DFT results

intermetallic AgCuAl2 [P4mm, tetragonal], (1 1 0) face, 8.0 Å thick film / r2SCAN / work function 4.37 eV
CoIrGeSi [P21, monoclinic], (0 0 1) face, 9.6 Å thick film / LDA / work function 4.92 eV
nickel germanide (NiGe), film with its surfaces parallel to the (001) planes, thickness ~9 Å, Al replacing the outermost Ge atoms / PBE / work function 4.01 eV
tantalum boride (TaB2), film with its surfaces parallel to the (11-20) planes, thickness t ≈ 9 Å / LDA / work function 5.19 eV
hafnium titanium nitride (HfTiN) [Cmmm, orthorhombic], (0 1 0) face, 11.2 Å thick film / PBE / work function 3.55 eV
Zr, film with its surfaces parallel to the (0001) planes, thickness ~13 Å, Sc replacing the outermost Zr atoms / PBE / work function 3.89 eV
W3GeSi5 [C2, monoclinic], (0 0 1) face, 13.3 Å thick film / LDA / work function 4.59 eV
intermetallic GaAl3, film with its surfaces parallel to the (100) planes, roughly 13 Å in thickness, a {211} face of the cubic parent, outermost gallium substituted with germanium / PBE / work function 4.26 eV
tin phosphide (Sn4P3) [R-3m, rhombohedral], (10-11) face, 6.9 Å thick film / PBE / work function 4.42 eV
Sn2AsPCl2 [Pm], sheet, 3 layers / rVV10 (remark: doubtful) / work function 4.21 eV
platinum nickel germanide (PtNiGe2) [P21/m, monoclinic], (0 1 0) face, 3.6 Å thick film / PBEsol / work function 4.95 eV
NbSSe [P63mc, hexagonal], 2D form, number of layers: 3 / PBE (remark: doubtful) / work function 5.61 eV
manganese tin germanide (MnSnGe) [P4/nmm, tetragonal], (1 0 0) face, 6.5 Å thick film / PBE (remark: not the ground state) / work function 4.40 eV
iridium platinum germanide (IrPtGe2) [Pmn21, orthorhombic], (1 0 0) face, 5.5 Å thick film / PBEsol / work function 4.78 eV
fluorite-type CuAl2 [Fm-3m, cubic], (1 1 0) face, 10.1 Å thick film / PBEsol+D3 / work function 4.57 eV
Sn4Ge3 [C2/m], (001) surface, 6.2 Å film / PBEsol / work function 4.07 eV